DFT results

formula	system	method	remark	electronic DOS N(ε_F) per atom [states/(eV atom)]
non-crystalline Rh50Ti50	generated by melt quenching	r2SCAN on PBEsol geometries	a learned potential made the glass	0.76